Simulation summary

Formula, Space group, Theory, Remark, Magnetic moment [μB per atom]
Ge2Ho2In, P4/mbm, r2SCAN, 4f moments left out, 0.00
rock-salt scandium arsenide, Fm-3m, r2SCAN, -, 0.00
CaF6Hg2, P-62m, r²SCAN+rVV10, -, 0.00
Cs12Ag6Bi5AuCl36, C2/m, HSE06, -, 0.00
GaNi2Pa, Fm-3m, r2SCAN, -, 0.00
Hf5O12Tl4, P-3, r²SCAN+rVV10, -, 0.00
ordered Mg0.25Zn0.75O, I-42m, r²SCAN+rVV10, -, 0.00
BaHfTeSe2, Pnma, r²SCAN+rVV10, -, 0.00